At the r²SCAN level, zircon-type ScAsO4 (I41/amd) (remark: without LO-TO splitting) shows a highest Γ-point phonon frequency of 912 cm-1. At the r²SCAN level, monoclinic Nb2O5 (niobium pentoxide) (#5) (remark: without LO-TO splitting) shows a highest Γ-point phonon frequency of 1002 cm-1. In the lab, Nb2O5 (H, P2/m) shows a highest zone-centre phonon of 995 cm⁻¹ (298 K). At the r²SCAN+rVV10 level, triclinic RbB2F7 (#1) (remark: without LO-TO splitting) shows a highest Γ-point phonon frequency of 1262 cm-1. According to r²SCAN, cubic Li2ZnGe (#216) (remark: without LO-TO splitting) has a highest Γ-point phonon frequency of 376 cm-1. At the r²SCAN level, tetragonal Y2O2Se (yttrium oxyselenide) (#139) (remark: without LO-TO splitting) shows a highest Γ-point phonon frequency of 553 cm-1. At the r²SCAN level, monoclinic Cs2Sr2W3O12 (#5) (remark: without LO-TO splitting) shows a highest Γ-point phonon frequency of 947 cm-1. At the HSE level, rhombohedral InF3 (indium fluoride) (#167) (remark: without LO-TO splitting) shows a highest Γ-point phonon frequency of 618 cm-1. At the r²SCAN level, cubic Cs2TlInF6 (#225) (remark: without LO-TO splitting) shows a highest Γ-point phonon frequency of 498 cm-1.